{"formula": "Hf4CoIr3Sb4", "sg": "P-43m", "case": "+3% uniaxial strain along [111]", "xc": "DFT-r2SCAN", "unit cell dimension a [Å]": 6.261, "ρ [g/cm3]": 12.44, "average nearest-neighbor distance [Å]": 2.662, "minimum first-shell distance around Ir [Å]": 2.698, "first-shell Ir bond distance (max.) [Å]": 2.779, "average lateral strain [%]": -0.823}